First-principles data

When the (11-20) surface of SrHOI (P63mc) (4.2 Å film) is calculated with r2SCAN+D4, the ionisation energy is 6.29 eV.
We ran DFT (r2SCAN) on the (110) surface of Au2AgZn (P4/mmm) (8.5 Å film) and found that its specific surface energy is 0.96 J/m2.
We ran hybrid DFT (HSE06) on a neutral N-on-C antisite (next to 5 Hf and 1 Ta) in Hf4TaC3N2 (Cm) (30-atom cell, from the pure elements) (remark: doubtful: it includes the strain energy of another functional's geometry) and found that its formation energy is -1.13 eV.
When a (010)-oriented ordered CdS₀.₆Se₀.₂Te₀.₂ surface (Imm2, #44) (8.5 Å thick film) is calculated with PET-OMat-S+D3(BJ) (machine-learned potential), the specific surface energy is 0.45 J/m2.
We ran optB88-vdW on Cu substituting for Ag in Mg2NiAg (Fm-3m) (1 in 8) and found that its density of electronic states g(E) within roughly 0.4 eV on either side of the Fermi level is 0.429 states/eV per atom.
We ran SOGGA11 on Ni substituting for Pt in Mg5YPt (Cmcm) (1 in 6) (remark: doubtful: it includes the strain energy of another functional's geometry) and found that its substitution energy is 2.04 eV.
We ran DFT (PBEsol) on a slab cut parallel to the (11-20) plane of GdPtP (around 10 Å in thickness) and found that its E_vac − E_F is 4.01 eV.
We ran vdW-DF-C09 on Mg substituting for Ca (16-fold site) in Ca3Pt2Ga9 (C2/m) (1 in 6) and found that its density of electronic states g(E) within roughly 0.4 eV on either side of the Fermi level is 0.309 states/eV per atom.
When the (10-10) surface of Co3PtNi3 (P63/m) (11.5 Å film) is calculated with DFT (PBEsol), the density of electronic states g(E) within roughly 0.2 eV on either side of the Fermi level is 1.263 states/eV per atom, the spin polarisation near the Fermi level is -72.82 % and the maximum spin magnetic moment on a single atom is 1.983 Bohr magnetons.
We ran DFT (r2SCAN) on a neutral missing O atom (V_O) in CdFe₂O₄ (I4₁/amd, #141) (28 atoms/cell) and found that its average outward displacement of the defect's nearest neighbors is -0.081 Å and its max. displacement of host atoms is 0.474 Å.
We ran hybrid DFT (HSE06) on the (110) surface of ThSe (Pm-3m) (10.2 Å film) and found that its density of electronic states g(E) within roughly 0.2 eV on either side of the Fermi level is 0.768 states/eV per atom.
When a (100)-oriented Rb₃Mn₂Br₇ surface (I4/mmm, #139) (7.9 Å thick film) is calculated with r2SCAN+rVV10 (remark: not the ground state), the electron affinity χ is 2.80 eV.